First-principles data

Crystal  Symmetry  Theory  ε(0)  experiment
LiRhSe2  P-3m1  r2SCAN  20.0  -
HgVO3  P-1  r2SCAN+rVV10  15.6  -
Tl2Hg3SeS3  Cc  r2SCAN+rVV10  20.8  -
Na4SnO3  Cc  r2SCAN  7.8  -
CsBa2LuS4  Cmmm  r2SCAN+rVV10  12.7  -
orthorhombic barium chloride  -  r2SCAN+rVV10  8.9  static permittivity = 11.4 (298 K, at 60 MHz)
BeV2O6  C222  PBE  15.5  -
KIn(CO3)2  Pbcn  r2SCAN  7.3  -